DFT results

Q: What does MGGAC give for B3N2P (space group I-4m2) (at 10 GPa)?
A: The calculated smallest direct gap is 2.312 eV.

Task: estimate the HSE06 result for ScAl2N3 (space group P3m1) (at 4 GPa).
Answer: calculated smallest direct gap 4.275 eV